Calculated properties

BaSiF6 (space group R-3) | DFT-r2SCAN | optical dielectric constant calculated with r2SCAN: 2.20
orthorhombic MnY2S4 (space group Cmc2_1) | r2SCAN+rVV10 | calculated density: 4.02 g/cc | signed distance to the hull of all other phases (positive above): 28 meV atom⁻¹ | E_coh: 5.51 eV/atom [experiment: density 3.94 g/cm³ (MnY2S4 type)]
rhombohedral Ba2PoI2 (space group R-3m) | rev-vdW-DF2 | calculated density: 5.04 g/cc
trigonal U2O3 (space group P-3m1) | r2SCAN+U | V/N: 15.6 Å³/atom